Calculations on YZrN2 in P4/mmm with r²SCAN yield a cell volume per atom of 13.2 Å³/atom.